## amorphous multicomponent oxide with In, Ga and Zn cations in a mole ratio of 2:1:3, O atom (bonded to 1 In and 3 Zn at 1.90 to 2.20 Å), melt-quench model no. 3, without defects
HSE06 on r²SCAN geometries results
remark: such values missed their lab check; a learned potential made the glass
C_Q (e²qQ/h) of ¹⁷O: -1.96 MHz

## a-In-Ga-O (cation ratio In:Ga = 1:1), O atom (bonded to 3 Ga; 3.81 Å from the defect) at an O vacancy (charge +2; the missing O was bonded to 1 In and 2 Ga; nearest metals In at 2.2 Å, Ga at 2.4 Å, Ga at 2.8 Å, In at 2.9 Å and In at 3.4 Å)
r2SCAN results
remark: not checked against measurements; a learned potential made the glass; includes a lasting rearrangement of the glass; without the cell's charged background, about 0.2 eV higher per unit of positive charge; with the core hole its sign may differ
initial-state contribution to the O 1s binding energy shift from the average over O atoms in the defect-free film: -0.17 eV
initial-state O 1s core-level shift (CLS) from the same atom's binding energy in the pristine structure: 0.01 eV

## AgCl (100), reaction AgI* → Ag vacancy + AgI(g) at a top Ag atom (originally bonded to 4 Cl), A = 1.81 nm² per surface cell
RPBE//r²SCAN+rVV10 results
remark: not checked against measurements; the whole slab distorted, so it may not be the real surface
E_des of the etch product: 0.71 eV

## antipolar orthorhombic (Pbca) Hf0.5Zr0.5O2 with Ge on 6.25% of the cation sites and Ti on 6.25% of the cation sites, stress-free, one quasi-random Hf14Zr14Ge2Ti2O64 cell
r²SCAN+rVV10 results
effective coordination of Ge atoms: 5.7
average bond length of Ge: 1.947 angstrom
effective coordination of Hf atoms: 6.8
average bond length of Hf: 2.130 angstrom
effective coordination of Zr atoms: 6.8
average bond length of Zr: 2.143 angstrom

## SiO₂(101) (α-cristobalite, 4.9 single silanols/nm²), band of the Si-O stretch of O bonded to Hf and Si (mixed with the Hf-O stretch of O bonded to Hf and Si; one mode per cell) at the reacting site before the step O-HfCl3* + MeOH → O-HfCl2(OMe)* + HCl (earlier: HfCl4 binds at O-H and loses Cl as HCl), A_cell = 1.6 nm²
PBEsol results
remark: not checked against measurements
IR intensity per cell with the field normal to the surface: 330 km/mol

## bare Si(111), with adatoms and rest atoms (2×2), C atom (in CH3; bonded to 3 H, and to Si of the surface) of reacted AlMe2Cl (split into CH3AlCl (on Si) and CH3 (on Si)), adsorbed at an areal density of 0.65/nm²
r²SCAN+rVV10 results
remark: the real surface's full reconstruction is left out; other products may be lower
d(C–H): 1.09 angstrom
adsorbate–substrate bond distance d(C–Si): 1.88 angstrom
vertical distance above the highest heavy atom of the adsorbate-free surface: 2.2 angstrom

## m-HfO₂, Lu_Hf–W_Hf pair, charge 0, spin 1/2, about C1 symmetry, nucleus: O with 1 W at 1.93 Å and 2 Hf at 2.15 to 2.17 Å, 1.93 Å from the atom with the most spin
PBEsol on HSE06 geometries results
isotropic hyperfine interaction with the oxygen-17 nucleus: 3.40 MHz
electron–nuclear dipolar coupling constant T for ¹⁷O (A∥ = A_iso + 2T): -5.22 MHz
spin density integrated over the atom's Voronoi cell: 0.034 electrons

## GaAs (space group F-43m), Ga-site Mn at the Ga core of the 90° Lomer dislocation, Burgers vector 1/2⟨110⟩, line along ⟨110⟩, glide plane (001), core structure: 5/7 ring, one defect per 16.0 Å of line
HSE06 on r²SCAN geometries results
remark: not checked against measurements; includes the potential of a charged line, which depends on the cell; the crystal between the cell's cores is strongly sheared
(0/-1) transition level above the bulk valence band maximum for the defect at the dislocation core: 0.37 eV

## gaseous TeBr2, name: tellurium dibromide
binary-encounter-Bethe (BEB) theory on G0W0 levels//ωB97X-D3(BJ) results
remark: this method missed its lab check
peak electron-impact TICS: 14.2 Å²

## OH/H-terminated AlN(10-10) (one OH per surface Al, one H per surface N), etch step *Al + *NH + HF(g) + HF(g) → *Al-F + *NH-H + HF(g) (HF splitting its H-F bond over Al and NH, with a second HF as the proton's relay), 0.93 nm² slab model
r²SCAN+rVV10 results
remark: other bonds change too; the saddle covers only a later part of the step; the surface is metastable, as it has a lower form
outward dipole moment of the cell at the TS relative to the unreacted surface: 0.03 e Å

## the reaction HCOOH* → HCOO* + H* on Mo(110) precovered with 5.3 I per nm², 1.12 nm² cell
harmonic transition-state theory on RPBE//rev-vdW-DF2 results
remark: the layer rearranges into a higher form than its reference, and a lower one may exist
log10 of the reverse rate constant in s⁻¹ at 300 °C, per site at unit coverages: 0.7

## reconstructed C54 TiSi₂(001) slab with 7.7 I per nm² adsorbed, reaction 1/2 I2(g) → I(surface), A = 1.57 nm² per surface cell
rev-vdW-DF2//r²SCAN+rVV10 results
remark: not checked against measurements; a rebuilt layer, which a real surface needn't reach
avg. reaction energy, zero to current coverage: -1.55 eV
mean energy change of the reaction on going from 5.1 nm⁻² to this coverage: -0.60 eV

## c-BN, Si_B–Hᵢ pair, charge 0, C3v symmetry, local vibrational mode: the 2nd highest of 2, 2-fold degenerate
r2SCAN results
fractional contribution of the defect's hydrogen atom to the kinetic energy of the mode: 0.92

## beta-Si₃N₄, Taᵢ, spin state with total moment 3 μB for defect charge +2 and 2 μB for defect charge +1
DD-r²SCAN results
remark: such values missed their lab check
vertical photoluminescence energy for electron capture at charge +2: 2.53 eV
vertical photoionization energy for electron emission from charge state +1: 3.84 eV
vertical optical emission energy, defect to valence band, charge +1 before capture: 3.11 eV
vertical optical transition energy for hole ionization at q = +2: 4.42 eV

## tetragonal SnO, In_Sn–V_O pair, charge +1, atom: O with 3 Sn at 2.15 to 2.26 Å and 1 In at 2.41 Å, 2.4 Å from the defect
PBEsol ΔSCF on r²SCAN geometries results
remark: such values missed their lab check
O 1s core-level shift relative to the perfect crystal: 0.04 eV

## I-covered InP(110) at a coverage of 12.2 I atoms/nm², starting from the clean surface, reaction I(g) → I(surface), A = 1.47 nm² per surface cell
HSE06//r²SCAN+rVV10 results
remark: r2SCAN+rVV10 missed its lab check on metals; a lower structure may exist; a rebuilt layer, which a real surface needn't reach
avg. reaction energy, zero to current coverage: -1.69 eV

## the gas-phase dissociative ionization e⁻ + Hdmap → CH3CH(CH2)OH + NMe2⁺ (rearranged) + 2 e⁻, parent molecule: 1-dimethylamino-2-propanol
B2GP-PLYP-D3(BJ)//ωB97X-D3(BJ) results
remark: this method's mean absolute error is over its lab check's limit
0 K thermochemical limit for the reaction: 9.09 eV

## NiCl₂* dissociation to NiCl* + Cl* on the Al/Ni termination of NiAl(110), Cl-precovered at 7.5 nm⁻², lateral cell area: 0.94 nm²
rev-vdW-DF2 results
remark: this method missed its lab check on clean surfaces' barriers; the saddle has no imaginary mode on a rigid slab; the layer rearranges into a higher form than its reference, and a lower one may exist
activation energy of the reverse reaction from the separately adsorbed products: 1.01 eV
apparent activation energy relative to the gas-phase reactant: -1.92 eV
change in apparent activation energy relative to the clean surface, both measured from the gas phase: 0.94 eV

## a-SiC:H with 42 at.% H (modeled as Si₄₀C₄₄H₆₀), one CO molecule, at one cell's bottleneck, in a ring of 9 Si and 9 C atoms, centred 1.61 Å from the nearest atom of the undisturbed glass, closest contact C to H 1.85 Å
transition-state theory on r²SCAN+rVV10 results
remark: not checked against measurements; the glass is a bond-switching model; for the intact gas, which may also react with the glass; uncertain by an order of magnitude or more; a real film may be far more permeable
log10 P at 25 °C for that cell (dilute-gas permeability P in mol/(m·s·Pa)): -45.9
log10 P at 200 °C for that cell (dilute-gas permeability P in mol/(m·s·Pa)): -34.7
log10 P at 400 °C for that cell (dilute-gas permeability P in mol/(m·s·Pa)): -29.0

## amorphous multicomponent oxide with In, Ga and Zn cations in a mole ratio of 3:1:1, O atom (bonded to 2 In and 2 Zn at 1.91 to 2.34 Å), melt-quench model no. 6, without defects
r2SCAN results
remark: such values missed their lab check; a learned potential made the glass
C_Q (e²qQ/h) of ¹⁷O: 3.49 MHz
asymmetry parameter of the nuclear quadrupole interaction: 0.20

## tungstenite (WS₂) (space group P6₃/mmc), N_S–Nb_W pair, 2H polytype, at the measured lattice, charge 0, Cs symmetry, local vibrational mode: the 4th highest of 5, mostly of atoms other than the defect's N, in a phonon gap
r2SCAN results
fractional contribution to the mode kinetic energy from a Nb neighbour 2.04 Å away from the N of the defect: 0.47
mode KE fraction on one W at 1.99 Å from defect N (higher of 2 values): 0.14
fraction of the mode's kinetic energy on a W atom 1.99 Å from the defect's N atom (smaller fraction of 2 such atoms): 0.14
fractional contribution of the defect's nitrogen atom to the kinetic energy of the mode: 0.02

## elementary step SiH₃CH₃* → SiH₂CH₃* + H* on the Si termination of NbSi₂(10-12) at 6.5 nm⁻² Br precoverage, lateral cell area: 1.53 nm²
harmonic transition-state theory on RPBE//rev-vdW-DF2 results
remark: the surface itself rearranges; an adsorbed state may be short-lived; the reactant is unbound in this method, so this means little
log10(kf/s⁻¹) at 200 °C: -0.8
log10(kf/s⁻¹) at 300 °C: 1.2
log10(kf/s⁻¹) at 400 °C: 2.7

## AlAs (space group F-43m), Al-site Zn in the core of the 90° Al-core Shockley partial, Burgers vector 1/6⟨112⟩, line along ⟨110⟩, glide plane (111), core structure: glide set, with the double-period reconstruction, one defect per 16.1 Å of line
r2SCAN results
remark: this method missed its lab check in Si
Eb to the dislocation (q = 0, Eb > 0 attractive): 0.88 eV

## a-Ga-Zn-O (cation ratio Ga:Zn = 1:1), O atom (bonded to 1 Ga and 2 Zn; 3.02 Å from the defect) at interstitial H (charge +1; as a hydroxyl; nearest metals Zn at 2.4 Å, Zn at 2.4 Å, Zn at 2.6 Å, Ga at 2.7 Å and Zn at 2.7 Å)
r2SCAN results
remark: such values missed their lab check; a learned potential made the glass; includes a lasting rearrangement of the glass
C_Q (e²qQ/h) of ¹⁷O: 4.93 MHz
asymmetry parameter of the nuclear quadrupole interaction: 0.26